Simulation summary

compound & system & method & remark & interatomic distance between O and the closest of the silicon atoms neighboring it or its unrelaxed position [Å] & O–Si stretching force constant for the nearest Si among the neighbors of O and of its initial site [eV/Å²] & distance r(O–Si) for the 2nd to 3rd nearest of the Si atoms adjacent to O or to its site before relaxation [Å] & spring constant for stretching between oxygen and each of the 2nd through 3rd closest silicon atoms adjacent to it or to its initial position [eV/Å²] & oxygen–silicon separation for the 4th closest Si in the combined coordination environment of O and its unrelaxed site [Å] & stretching constant k(O–Si) for the 4th nearest Si among atoms neighboring O or its starting site [eV/Å²] \\
\hline
4H-SiC & O$_{\mathrm{C}}$ defect, 4H polytype, off-center O on the hexagonal C site, neutral charge state & PBEsol & from a small supercell, whose images affect the defect strongly & 1.77 & 7.8 & 1.85 & 3.8 & 2.64 & 4.0 \\